Computed values

Calculations on an m-Hf0.5Zr0.5O2 (-101) slab in vacuum (P21/c, 8 cation layers) (Hf and Zr in alternate planes, at +3% biaxial strain, bare) with r²SCAN+rVV10 (remark: this method missed its lab check) yield a deviation of the cation interplanar spacing d_1,2 from its bulk value (planes indexed from the surface, averaged over the two film surfaces) of -12.9 %, a deviation of the cation interplanar spacing d_2,3 from its bulk value (planes indexed from the surface, averaged over the two film surfaces) of -5.7 %, a deviation of the cation interplanar spacing d_3,4 from its bulk value (planes indexed from the surface, averaged over the two film surfaces) of 1.5 % and a deviation of the cation interplanar spacing d_4,5 from its bulk value (planes indexed from the surface, averaged over the two film surfaces) of -4.9 %.
Calculations on V_O in low-density a-InGaZnO4 (5.24 g/cm³) (32 sampled sites that can trap electrons, Fermi level at the conduction band minimum) with HISS (remark: a learned potential made the glass; not checked against measurements) yield a proportion of sites with a stable charge of 0 of 94 % and a proportion of sites with a stable charge of +2 of 6 %.
With transition-state theory on rev-vdW-DF2//r²SCAN+rVV10, we obtain for the reaction Mo(CO)6 → Mo(CO)5* + CO at a full inhibitor layer of butylphosphonic acid (bound by BuPO3H2 + OH* → PC4H10O3* + H2O; 5.4 per nm²) on amorphous Al2O3 with 7.2 OH per nm² (1.11 nm² cell, gas at 10 Pa) (remark: not checked against measurements; a structure isn't fully relaxed; from a constrained structure, not a true saddle; one patch of a glass that a learned potential made; the reference layer relaxed to a lower form; the slab has a lower form; with estimated vibrations) a lg(k/s⁻¹) for the reaction starting from the adsorbed state, 250 °C of -107.5.
Calculations on an interstitial copper atom in zirconium silicate [I41/amd, tetragonal] (in the lowest form on its migration path) with HSE06 (remark: not checked against measurements) yield a relaxation volume for q = +1, EF at the VBM of 7.8 Å³ and a relaxation volume ΔV_rel of the +1 charge state, Fermi energy at the conduction band edge of 12.2 Å³.
With r2SCAN, we obtain for wurtzite GaN with Be on 2.08% of the cation sites and O on 2.08% of the anion sites (stress-free, one quasi-random Ga47BeN47O cell, lowest unconstrained path found for polarization reversal in 48 formula units) (remark: not checked against measurements) a polarization switching barrier of 113.4 meV per formula unit.
With r²SCAN+rVV10, we obtain for PH3/monolayer WSe2, freestanding (coverage 0.66 per nm², intact) a closest nonbonded contact between adsorbate P and surface Se of 3.57 angstrom and a maximum change in P–H bond length upon adsorption of 0.002 angstrom.
With B2GP-PLYP-D3(BJ)//ωB97X-D3(BJ), we obtain for the gas-phase ion-pair formation e⁻ + SiH3(vinyl) → SiH3⁻ + C2H3⁺ + e⁻ (remark: not checked against measurements) a thermodynamic threshold (T = 0 K) of 11.39 eV.
With r²SCAN+rVV10, we obtain for SiMe3(NMe2) adsorbed on fluorinated monoclinic ZrO2(-111), with 18.0 F per nm² (coverage 0.75 per nm², intact) (remark: not checked against measurements; the surface is metastable, as it has a lower form; a bond of the surface opens) an E_ads (negative for stable adsorption) of -0.82 eV.
Calculations on MoO2Cl2 on hydroxylated wurtzite-phase ZnO(0001) carrying 5.6 μ-OH groups per nm² (coverage 0.92 per nm², intact) with HSE06-D3//r²SCAN+rVV10 (remark: not checked against measurements; partly dissociated, with a bond stretched by over 18%; the slab has an unscreened polarization field; a bond of the surface opens) yield an E_ads (negative for stable adsorption) of -3.92 eV.
Calculations on isolated Pd atom on a suspended pristine 1H-NbS2 monolayer (where it lands) with rev-vdW-DF2 yield an atoms-in-molecules (AIM) charge on Pd of 0.26 e, an atomic moment of palladium by Hirshfeld analysis of 0.00 Bohr magnetons, a total magnetisation of 0 Bohr magnetons, a shortest Pd–S distance d_min of 2.37 angstrom and a shortest Pd–Nb distance d_min of 2.82 angstrom.
Calculations on polar orthorhombic (Pca21) HfO2 with Al on 12.5% of the cation sites and compensating vacancies on 3.12% of the O sites ((111) film at 0% biaxial strain, one quasi-random Hf28Al4O62 cell, single domain, axis 1 the long one and 3 along the polarization as counted from fluorite) with r²SCAN+rVV10 (remark: not checked against measurements; a more distorted form of the stress-free polar phase is lower) yield a piezoelectric coefficient e33 of -2.47 C/m², a piezoelectric coefficient e31 of -2.36 C/m², a piezoelectric coefficient e32 of -1.77 C/m², a piezoelectric coefficient e15 of -0.25 C/m² and a piezoelectric coefficient e24 of 0.43 C/m².
Calculations on an interstitial zinc atom in anosovite-type tantalum(V) nitride (with the pure elements as reservoirs) with r²SCAN with HSE06 band edges (remark: a lower state may be missing; not checked against measurements) yield a formation energy (EF = Eg/2) of -0.21 eV and a favored charge state for the Fermi level at the gap center of 2 e.
Calculations on Si-Si bond oxidation by H2O2 in water (silicon cluster model SiH2(OH)-Si(OH)3) (3 further explicit waters, etchant at 1 mol/L, multistep oxidation) with ωB97M-V/SMD//B3LYP-D4 (remark: this method missed its lab check; in ωB97M-V/SMD it lies below a neighboring minimum, so is no barrier from that side) yield a Gibbs free energy of the first transition state (Si-O bond formation and 2 H transfers) relative to the separated reactants at 25 °C of 72.9 kJ mol⁻¹.
Calculations on the fourth transition state in the aqueous cleavage of the Si-N bond of Si(OH)3-NHSiF3 (a cluster model of silicon nitride) by HF with H3O⁺ (3 further explicit waters, etchant at 1 mol/L, its parts already together, associative path; at this point: Si-N breaks and H transfer) with ωB97M-V/SMD//B3LYP-D4 yield a Si–N(leaving group) Wiberg bond index of 0.21, an IAO net charge q(Si) of the central atom of 1.96 e and a q_IAO(leaving N) of -1.01 e.
Calculations on a Hf atom (in C8H22HfN3; bonded to 3 N, and to 2 O of the surface) of the adsorbed product of the step O-Hf(NEt2)3* + NH3 → O-Hf(NH2)(NEt2)2* + HNEt2 (earlier: Hf(NEt2)4 binds at O-H and loses NEt2 as HNEt2) on α-cristobalite SiO2(101) surface with 4.9 single silanol groups per nm² (coverage 0.61 per nm²) with r²SCAN on r²SCAN+rVV10 geometries (remark: the product may have lower forms) yield a Q_Bader of Hf (ground state) of 2.44 e, a Bader charge on Hf in the core-hole state, including the charge of the hole of 2.48 e and a screening electrons gained by the adsorbate with the core hole (Bader count, which overstates charge transfer) of 0.22.
With rev-vdW-DF2, we obtain for OH adsorbate on Al3Ti(110), Al-terminated a shortest adsorbate-to-substrate O–Al bond distance of 1.91 angstrom and an oxygen–hydrogen bond length in the adsorbate of 0.98 angstrom.